{"formula": "Zr3VMoC5", "sg": "Cm, No. 8", "xc": "PBEsol", "density of states within about 0.2 eV of the Fermi level [states/eV per atom]": 0.345}
{"formula": "ScAsO3", "sg": "R3m, No. 160", "xc": "HSE06", "bulk modulus [GPa]": 93}